Compound, Symmetry, Method, Remark, Result
CeAc2CrO6, Fm-3m, r2SCAN+U, -, σ_abs/V for a small spherical nanoparticle in water at λ = 400–700 nm 1.5 μm²/μm³; σ_abs/V for a small spherical nanoparticle in water at λ = 700–1350 nm 0.47 μm²/μm³
Ca4NiPt, C2/c, r2SCAN meta-GGA, -, Ni local moment 0.20 μB
MgNiCuIn, F-43m, r2SCAN meta-GGA, -, distance between the nearest magnesium and copper atoms 2.69 Å; distance between the nearest magnesium and nickel atoms 2.69 Å; distance between the nearest nickel and indium atoms 2.69 Å
Rb4Sr3UO8, R-3m, r2SCAN meta-GGA, -, m*_DOS (electrons) 29 mₑ; effective density of states for electrons at room temperature 4e+21 cm⁻³; energy offset of the second conduction band from the first 0.72 eV; hole effective mass mh* 2.1 mₑ; mdh* 3.5 mₑ; effective density of states in the valence band at room temperature 1.7e+20 cm⁻³
TaV4Mo, F-43m, r2SCAN meta-GGA, -, atomic volume 14.5 A^3/atom
double perovskite NiMnSc2O6, -, r2SCAN+U, -, hole effective mass mh* at 2° from [100] 1.3 mₑ; mh* along b 1.6 mₑ; mh* (2° from c*) 41 mₑ
CsCe2Te6, Amm2, r2SCAN+rVV10, -, net magnetization 0.07 μ_B/atom
Rb2ZnTiS4, Fddd, r2SCAN+rVV10, -, m*_DOS (electrons) 2.5 mₑ; effective density of states for electrons at room temperature 9.7e+19 cm⁻³; energy offset of the second conduction band from the first 0.00 eV; hole effective mass mh* 2.0 mₑ; mdh* 2.9 mₑ; effective density of states in the valence band at room temperature 1.2e+20 cm⁻³
Y2Ga3Ge2, C2/m, r2SCAN meta-GGA, "metallic, and in good metals electrons carry most of the heat", ratio of bulk modulus to shear modulus 1.53; speed of sound (longitudinal) 4.78 km/s; shear-wave speed cs 2.82 km/s; average speed of sound 3.13 km/s; ΘD 343 K; theoretical minimum κL 0.79 W/m·K
Hf5Mn4Ir, P4/mmm, r2SCAN meta-GGA, -, "plasma frequency 2.68 eV; vF,rms 2.51 ×10⁵ m/s; bulk resistivity × electron mean free path 18.7 ×10⁻¹⁶ Ω m²; smallest principal plasma frequency 1.17 eV; maximum plasma frequency 3.17 eV; ρλ product along the best axis 13.4 ×10⁻¹⁶ Ω m²"
Zn3SbI3, Pm, r2SCAN+rVV10, -, m*_DOS (electrons) 0.23 mₑ; effective density of states for electrons at room temperature 2.7e+18 cm⁻³; energy offset of the second conduction band from the first 0.20 eV; hole effective mass mh* 0.33 mₑ; mdh* 0.69 mₑ; effective density of states in the valence band at room temperature 1.4e+19 cm⁻³
Ti4ZnGe7, I-4m2, r2SCAN meta-GGA, -, elastic shear modulus 84.5 GPa; Young's modulus 205 GPa; Poisson's ratio ν 0.21; theoretical density 6.67 g cm⁻³; bulk modulus B 117 GPa; universal anisotropy factor AU 0.22
RbTlGe2Cl6, C2/c, r2SCAN+rVV10, -, Bader partial charge averaged over Rb sites 0.87 e; Bader partial charge averaged over Tl sites 0.76 e; Bader partial charge averaged over Ge sites 1.11 e; Bader partial charge averaged over Cl sites -0.64 e
BiHgO2Br, P21/m, r2SCAN+rVV10, -, conduction-band effective mass 0.76 mₑ
AcCo4O8, C2/m, r2SCAN+U, -, ΔEf -1.65 eV/atom
Ba(O2)3, C2/c, r2SCAN meta-GGA, -, electron effective mass at 14° from the a axis 3.4 mₑ; electron effective mass along the b axis 8.2 mₑ; effective electron mass at 14° to the ab-plane normal 10 mₑ